Simulation summary

- orthorhombic TiRhAs (Pnma), compare: structure: RPBE against the same structure relaxed again E − E_ref (RPBE, ref: lower-energy structure in the trial report) 15 meV atom⁻¹